First-principles data

Cu5Ge (space group C2/m), (100) surface, 11.4 Å film
functional: r²SCAN
E_surf: 1.5 J m⁻²

ZrTaC2 (space group P4/nmm), (100) surface, 9.6 Å film
functional: r2SCAN+SOC
work function φ: 3.5 eV

CuSeO4 (space group C2/c), neutral He interstitial, 36-atom cell, from the pure elements
functional: r2SCAN+D4
remark: doubtful: it includes the strain energy of another functional's geometry
defect formation energy: 0.2 eV

Fr3Y2LuS6 (space group C2/m)
functional: HISS
B0: 47 GPa